Computed values

Crystal & Space group & Method & E_f [eV/atom] \\
\hline
SrRh2Cu3 & P6/mmm & PBEsol & -0.10 \\
LiMoF₄ & C222₁ & r²SCAN+U & -2.86 \\
LaLuO₂F₂ & R3̄m & PBE & -3.73 \\
Ta₂GaC MAX phase & - & r2SCAN & -0.57 \\